Calculated properties

compound & space group & functional & density of states within about 0.4 eV of the Fermi energy [states/eV per atom] & shear modulus (VRH average) [GPa] & modulus of elasticity (Hill average) [GPa] & highest Γ-point phonon frequency of the simulation cell [1/cm] & mixing energy relative to ZnGeAs₂ and CdGeAs₂ in the P4̄m2 structure [meV atom⁻¹] & Hill-averaged Poisson ratio \\
\hline
monoclinic ZnCd₂Ge₃As₆ & C2, #5 & DFT (PBEsol) & 0.179 & 26.11 & 68.67 & 266.5 & 5.902 & 0.315 \\